Computed values

crystal	system	functional	shortest C-Ir distance (adsorbate C, surface Ir) [angstrom]	longest C-H bond length in the adsorbate [angstrom]
CH3 adsorbed on Ir(211) precovered with 8.2 CH3 per nm²	1.09 nm² cell	rev-vdW-DF2	2.08	1.10